First-principles data

[transition-state theory on optB88-vdW//r2SCAN+rVV10] clean (110) facet of W, MoCl5 adsorbed on a full inhibitor layer of methanesulfonic acid (bound by MeSO3H → CH3SO3* + ½ H2; 6.1 per nm²), less one molecule per cell,, slab cell with a surface area of 1.48 nm² (remark: not checked against measurements; with estimated vibrations): Arrhenius activation energy for molecular desorption (400 °C) = 2.06 eV, decadic logarithm of the molecular desorption rate constant in s⁻¹ at 250 °C = -1.2, decadic logarithm of the molecular desorption rate constant in s⁻¹ at 400 °C = 3.3, decadic logarithm of the molecular desorption rate constant in s⁻¹ at 550 °C = 6.1
[transition-state theory on r2SCAN+rVV10] amorphous SiO2 with 4.1 OH per nm², H2O adsorbed on a full inhibitor layer of acetic acid (bound by AcOH + OH* → C2H3O2* + H2O; 3.4 per nm²), 1.45 nm² cell (remark: this method missed its lab check on layers' densities and losses; one patch of a glass that a learned potential made; the slab has a lower form): Arrhenius activation energy for molecular desorption (250 °C) = 0.51 eV, lg(A/s⁻¹) for desorption of the undissociated molecule, T = 250 °C = 16.1, decadic logarithm of the molecular desorption rate constant in s⁻¹ at 150 °C = 10.0, decadic logarithm of the molecular desorption rate constant in s⁻¹ at 250 °C = 11.2, decadic logarithm of the molecular desorption rate constant in s⁻¹ at 350 °C = 12.0, decadic logarithm of the molecular desorption rate constant in s⁻¹ at 450 °C = 12.5